Simulation summary

binary-encounter-Bethe (BEB) theory on Hartree-Fock orbitals with an ωB97M-V threshold predicts that gaseous MeOCH2CH2OMe (name: 1,2-dimethoxyethane) (remark: not checked against measurements) has a total electron-impact ionization cross section at 70 eV of 13.6 Å², a total electron-impact ionization cross section at 100 eV of 13.6 Å², a total electron-impact ionization cross section at 200 eV of 11.2 Å², a total electron-impact ionization cross section at 500 eV of 6.75 Å² and a total electron-impact ionization cross section at 1000 eV of 4.13 Å².